First-principles data

Stillinger-Weber (force field) run on Hg5S3Te2 in I-4m2 finished: B0 = 54 GPa
GGA-PBEsol run on Ti3Ta2NbCu3Ru3 in Cmm2 finished: min. optical phonon freq. at Γ (imag. as negative) = 66.64 cm⁻¹
HSE06 run on Sn2VS3Se3 in P3m1, at 1 GPa finished: density of states within about 0.2 eV of the Fermi energy = 0.185 states/eV per atom, spin polarisation near the Fermi level = 89.85 %, largest atomic spin magnetic moment = 1.698 Bohr magnetons
GGA-PBEsol run on Pb2TiNbO6 in P4/mmm, -1% biaxial strain in the (001) plane (remark: without LO-TO splitting) finished: ω_max(Γ) = 612 cm⁻¹
GGA-PBEsol run on Na2LaSbTe4 in P2/m finished: min. optical phonon freq. at Γ (imag. as negative) = 35.53 cm⁻¹
HSE06 run on SnO2 in Cc finished: lattice parameter a = 5.767 Å, length of lattice vector b = 10.11 Å, length of lattice vector c = 9.619 Å, density = 3.572 g/cm³, mean nearest-neighbour (NN) spacing = 1.926 Å, conventional unit-cell parameter β = 90.94 ° [experimental value: SnO2 (tetragonal, P42/mnm): density = 6950 kg/m³, or 6.95 g/cm³ (293 K)]
HSE06 run on La2NiInC in P4/mmm (remark: doubtful: a missing or small moment may come from starting with too little spin, or none) finished: density of states within about 0.2 eV of the Fermi energy = 0.666 states/eV per atom
r2SCAN+D3(BJ) run on TiZr2S3Se3 in P3m1, in the HfZr2S3Se3 lattice (remark: without LO-TO splitting) finished: ω_max(Γ) = 329 cm⁻¹
GGA-PBEsol run on Mn6GaSn2Si3 in Cmmm, P = 16 GPa (remark: without LO-TO splitting) finished: ω_max(Γ) = 416 cm⁻¹
r2SCAN+D3(BJ)-ATM run on Na2YBiTeSe3 in Pm finished: ΔHf = -1.4 eV/atom
HSE06 run on MgZrZn in P4/nmm, +2.4% isotropic strain within the (001) plane finished: density of states within about 0.2 eV of the Fermi energy = 0.576 states/eV per atom, mean in-plane stress σ∥ (positive = tensile) = -0.554 GPa
PET-OMat-S (machine-learned potential) run on Ta6Mn4CoPd in I4/mmm finished: c44 = 67.31 GPa, isotropic Poisson ratio (VRH) = 0.359, isotropic aggregate VP = 4.732 km s⁻¹, polycrystalline shear wave velocity = 2.221 km s⁻¹, Debye characteristic temperature from elastic data = 303.1 K
GGA-PBEsol run on NaNCO in R3m, at 5 GPa (remark: without LO-TO splitting) finished: ω_max(Γ) = 2323 cm⁻¹
MACE-MPA-0 (machine-learned potential) run on Zr2CoNi in P2_1/m, +0.5% isotropic strain within the (001) plane finished: E_strain = 0.330 meV/atom, mean in-plane stress σ∥ (positive = tensile) = 0.622 GPa
HSE06+BSE run on Ba2La4SO7 in R3m (remark: doubtful) finished: EB of the lowest-lying direct exciton = 0.545 eV, n_BSE(589 nm) = 2.135
r²SCAN run on Mo2Zn2C in P63/mmc finished: calculated bandgap = 0.0 eV
PBEsol+SOC run on VGa3 in I4/mmm finished: density of states within about 0.2 eV of the Fermi energy = 0.256 states/eV per atom
r2SCAN+D3(BJ) run on SbSe2 in C2/m finished: ΔHf = -0.2 eV/atom
r2SCAN50 run on KGeP in R3m finished: calculated bandgap = 3.4 eV
GGA-PBEsol run on TaRuRhCu in Pmmm finished: density of states within about 0.2 eV of the Fermi energy = 0.915 states/eV per atom, average electron speed at the Fermi level = 2.762 10⁵ m/s, arithmetic mean of the Voigt and Reuss shear moduli = 109.3 GPa, Hill Young's modulus EH = 287.7 GPa, unscreened plasma energy averaged over polarisation directions = 4.411 eV, bulk resistivity × MFP, directional mean = 9.043 10⁻¹⁶ Ω m²
GGA-PBEsol run on GaVO4 in I-4 finished: c33 = 36.14 GPa, c44 = 3.62 GPa, isotropic aggregate VP = 2.829 km s⁻¹, polycrystalline shear wave velocity = 1.838 km s⁻¹, Debye characteristic temperature from elastic data = 219.7 K
PET-OMat-S (machine-learned potential) run on Hf4AlPb in I422 finished: highest Gamma-point phonon wavenumber of the calculated cell = 352.7 cm⁻¹, enthalpy of mixing ΔH_mix from the I4/mcm end members Hf2Pb and Hf2Al = -25.79 meV/atom
rVV10 run on TlTeH in P-1, -0.8% isotropic strain within the (100) plane finished: atomic volume = 29 A^3/atom
BEEF-vdW run on Ti2BiAs3 in Fmm2 finished: density of states within about 0.4 eV of the Fermi energy = 0.377 states/eV per atom